Computed values

α-Al2O3 (space group R-3c, #167), substitutional molybdenum impurity at the aluminum site, charge -1, spin 1, about C3 symmetry, nucleus: Mo with 6 O at 2.10 to 2.12 Å, part of the defect and with the most spin; r²SCAN on HSE06 geometries (remark: transition-metal guests' couplings missed their lab check; the orbital term is left out, and may be large); isotropic hyperfine coupling constant a_iso of ⁹⁵Mo 104 MHz; molybdenum-95 axial hyperfine coupling b (A∥ = a + 2b) 13.8 MHz
bixbyite In2O3 (space group Ia-3), Mo on In's site, charge +2, spin 1/2, on the In site with 6 O at a mean 2.19 Å, about C2 symmetry, nucleus: Mo with 6 O at 1.87 to 2.19 Å, part of the defect and with the most spin; DD-PBE0 on HSE06 geometries (remark: transition-metal guests' couplings missed their lab check; the orbital term is left out, and may be large); isotropic hyperfine coupling constant a_iso of ⁹⁵Mo 93.8 MHz; molybdenum-95 axial hyperfine coupling b (A∥ = a + 2b) 34.6 MHz